Simulation summary

rVV10 predicts that the (11-20) face of CuPt-type In0.5Al0.5P (t_film = 8.1 Å) (remark: doubtful: it includes the strain energy of another functional's geometry) has a surface formation energy of 0.85 J/m². vdW-DF-cx gives HgYCsSe3 (Cmcm) a harmonic average of the effective mass of holes over crystal directions of 0.427 m0. MACE-MPA-0 (machine-learned potential) predicts that the (100) face of BiCuOTe (P4/nmm) (t_film = 4.0 Å) has a surface formation energy of 0.21 J/m². DFT-PBE predicts that the (010) surface of PdNiSi2 (Pmc21) (11.7 Å film) (remark: doubtful: it includes the strain energy of another functional's geometry) has a surface formation energy of 1.69 J/m². DFT (LDA) predicts that S on the Te site in ordered Hf0.5Zr0.5SeTe (P2/m) (1 of 8 replaced) (remark: doubtful: it includes the strain energy of another functional's geometry) has a substitution energy of -1.41 eV. r²SCAN+rVV10 gives neutral antisite Sc on the Al sublattice in ordered Sc0.5In0.25Al0.25N (Cm) (32-site supercell, all Δμ = 0 relative to the elemental phases) (remark: doubtful: it includes the strain energy of another functional's geometry) a defect formation energy of -2.18 eV. DFT (LDA) gives GeSb2Te4 (R-3m) a D(E) averaged from about 0.4 eV below to about 0.4 eV above E_F of 0.460 states/eV per atom. PBE+D3(BJ) predicts that a free-standing 2D crystal of GaTlSeTe (R3m) (4-layer slab) has a mean nearest-neighbor separation of 2.674 Å, a thickness between the outermost atoms of 29.80 Å and a mean interlayer spacing ⟨d⟩ of 8.185 Å.